First-principles data

aqueous-phase Si–O bond scission in the SiO2 cluster model Si(OSiH3)2(OH)-OH by HO2⁻ without O–O cleavage in the anion, 3 further explicit waters, etchant at 1 mol/L, associative path; ωB97M-V/SMD//B3LYP-D4 (remark: this method missed its lab check; the change with temperature is unreliable); overall free-energy barrier ΔG‡ (80 °C, largest climb from the reactants or any earlier minimum) 66.5 kJ/mol; log10 k (Eyring, per bond, k in s⁻¹, 80 °C, 1 M etchant) 3.0
H3PO4-assisted hydrolysis of the Si–O bond in Si(OH)3-OAl(OH)2(H2O) (aluminum silicate cluster model) in aqueous solution, 3 further explicit waters, etchant at 1 mol/L, associative path; ωB97M-V/SMD//B3LYP-D4 (remark: this method missed its lab check; the change with temperature is unreliable; the metal has fewer neighbors than in many solids, so may react far more easily than its film; the metal may hold too few waters; forms with a further bridge, which can be much lower, were left out); overall free-energy barrier ΔG‡ (80 °C, largest climb from the reactants or any earlier minimum) 84.7 kJ/mol; log10 k (Eyring, per bond, k in s⁻¹, 80 °C, 1 M etchant) 0.3; log10 k (Eyring, per bond, k in s⁻¹, 160 °C, 1 M etchant) 2.2
aqueous TaO(OH)2-OTaO(OH)2 + HF reaction (Ta–O cleavage, Ta2O5 cluster model), 3 further explicit waters, etchant at 1 mol/L, a path on which the metal first binds the new group; ωB97M-V/SMD//B3LYP-D4 (remark: this method missed its lab check; the change with temperature is unreliable; the metal has fewer neighbors than in many solids, so may react far more easily than its film; the metal may hold too few waters; ωB97M-V's barriers on metals are below measured ones; forms with a further bridge, which can be much lower, were left out); overall free-energy barrier ΔG‡ (80 °C, largest climb from the reactants or any earlier minimum) 74.9 kJ/mol; log10 k (Eyring, per bond, k in s⁻¹, 80 °C, 1 M etchant) 1.8
OH⁻-induced rupture of the Si–F bond of Si(OH)3-F in aqueous media, no further explicit waters, etchant at 1 mol/L, associative path; ωB97M-V/SMD//B3LYP-D4 (remark: this method missed its lab check; the change with temperature is unreliable; with so few waters the barrier may be far off); overall free-energy barrier ΔG‡ (80 °C, largest climb from the reactants or any earlier minimum) 57.9 kJ/mol; log10 k (Eyring, per bond, k in s⁻¹, 80 °C, 1 M etchant) 4.3
aqueous cleavage of the Si-C bond of the corner unit SiH-CH2 of the Si4(CH2)6 cage, H-terminated at its other corners (cluster model of SiC), by HF2⁻, 3 further explicit waters, etchant at 1 mol/L, direct path with no adduct; ωB97M-V/SMD//B3LYP-D4 (remark: this method missed its lab check; the change with temperature is unreliable); overall free-energy barrier ΔG‡ (80 °C, largest climb from the reactants or any earlier minimum) 170.5 kJ/mol; log10 k (Eyring, per bond, k in s⁻¹, 80 °C, 1 M etchant) -12.4
aqueous cleavage of the Ti-N bond of Ti(OOH)(OH)2-NHTi(OH)3 (a cluster model of titanium nitride in peroxide) by H2O2 (keeping its O-O bond), 3 further explicit waters, etchant at 1 mol/L, a path on which the metal first binds the new group; ωB97M-V/SMD//B3LYP-D4 (remark: this method missed its lab check; the change with temperature is unreliable; the vibrations don't confirm a saddle; the metal has fewer neighbors than in many solids, so may react far more easily than its film; the metal may hold too few waters; ωB97M-V's barriers on metals are below measured ones; forms with a further bridge, which can be much lower, were left out); overall free-energy barrier ΔG‡ (80 °C, largest climb from the reactants or any earlier minimum) 49.0 kJ/mol; log10 k (Eyring, per bond, k in s⁻¹, 80 °C, 1 M etchant) 5.6
the aqueous cleavage of the Si-O bond of SiF-O at a corner of the prism Si6O9, on the edge between its two triangles, whose other corners bear H (a cluster model of SiO2) by H3PO4, 3 further explicit waters, etchant at 1 mol/L, associative path; ωB97M-V/SMD//B3LYP-D4 (remark: this method missed its lab check; the change with temperature is unreliable; the vibrations don't confirm a saddle); overall free-energy barrier ΔG‡ (80 °C, largest climb from the reactants or any earlier minimum) 79.3 kJ/mol; log10 k (Eyring, per bond, k in s⁻¹, 80 °C, 1 M etchant) 1.1; overall free-energy barrier ΔG‡ (160 °C, largest climb from the reactants or any earlier minimum) 97.2 kJ/mol; log10 k (Eyring, per bond, k in s⁻¹, 160 °C, 1 M etchant) 1.2
the aqueous cleavage of the Si-N bond of Si(OSi(OH)3)(OH)2-NHSiH3 (a cluster model of nitride with silica on it) by H3PO4 with H3O⁺, 3 further explicit waters, etchant at 1 mol/L, its parts already together, associative path; ωB97M-V/SMD//B3LYP-D4 (remark: this method missed its lab check; the change with temperature is unreliable; ωB97M-V's Si-N barriers are far below those from measured etch rates); overall free-energy barrier ΔG‡ (80 °C, largest climb from the reactants or any earlier minimum) 40.3 kJ/mol; log10 of the per-bond transition state theory rate in s⁻¹ at 80 °C with 1 M preformed etchant complex 6.9; overall free-energy barrier ΔG‡ (160 °C, largest climb from the reactants or any earlier minimum) 61.3 kJ/mol; log10 of the per-bond transition state theory rate in s⁻¹ at 160 °C with 1 M preformed etchant complex 5.6